Calculations on S on O's site next to Sn on Hf's site in monoclinic HfO2 in P21/c (charge -1, spin 1/2, on the O site with 3 Hf at a mean 2.08 Å, about C1 symmetry, nucleus: S with 1 Sn at 2.38 Å, 3 Hf at 2.39 to 3.06 Å and 1 O at 2.69 Å, part of the defect, 2.38 Å from the atom with the most spin) with DD-PBE0 on HSE06 geometries (remark: this charge is never the stable one) yield a ³³S quadrupolar coupling constant C$_Q$ of -8.31 MHz and a N↑ − N↓ in the atom's Voronoi cell of 0.151 electrons.